Simulation summary

According to ωB97X-D3(BJ), gaseous SbH2(SMe) (name: dihydrido(methanethiolato)antimony) has a Sb-H distance (center to ligand) of 1.706 Å, a Sb-S distance of 2.385 Å, a H-Sb-H angle of 91 degrees and a H-Sb-S angle of 95 degrees.